ScTbSe2 [No. 12] by r2SCAN → density 6.78 g/cm³, states at Fermi level 0.557 per eV per atom
Cs3B7O12 [No. 160] by PBEsol → density 3.64 g/cm³
YInS2 [R-3m] by r2SCAN → density 4.32 g/cm³, energy above competing phases 58 meV/atom, cohesive energy 4.73 eV/atom
gallium tantalate [No. 65], spin-unpolarized by r2SCAN → density 7.95 g/cm³, cohesive energy 6.31 eV/atom
Tc2TiSb [No. 225] by PBEsol → density 9.86 g/cm³, energy above competing phases -32 meV/atom, states at Fermi level 0.53 per eV per atom
TlLiS [No. 166] by vdW-DF-cx → density 5.87 g/cm³, energy above competing phases 20 meV/atom
Au4MgCa [No. 216] by r2SCAN → density 11.69 g/cm³, cohesive energy 3.42 eV/atom, states at Fermi level 0.496 per eV per atom
Ag4AsPSe6 [Cm] by r2SCAN → density 5.62 g/cm³, energy above competing phases 28 meV/atom, cohesive energy 2.87 eV/atom